HSE06 on r2SCAN geometries predicts that an O atom (bonded to 1 In and 2 Ga; 2.64 Å from the defect) at interstitial H (charge -1; as H on metal; nearest metals Zn at 1.6 Å, Zn at 1.7 Å, Ga at 2.5 Å, Ga at 2.8 Å and In at 3.5 Å) in InGaZnO4 with an amorphous structure (remark: such values missed their lab check; a learned potential made the glass; usually not the lowest form at this charge; includes a lasting rearrangement of the glass) has a ¹⁷O quadrupole coupling C_Q (eQV_zz/h) of 6.01 MHz.